Calculated properties

r²SCAN predicts that an O atom (bonded to 3 In; 3.96 Å from the defect) at interstitial H (charge -1; as a hydroxyl; nearest metals In at 2.5 Å, In at 2.7 Å, Ga at 2.9 Å, In at 3.0 Å and Ga at 3.0 Å) in amorphous InGaZnO4 of low density (5.53 g/cm³) (remark: such values missed their lab check; a learned potential made the glass; it may ionize in a larger cell; metals trap two of the electrons, and in HSE06 such forms are almost never as stable as charge +1) has a ¹⁷O C_Q of 4.62 MHz and an EFG asymmetry parameter η of 0.58.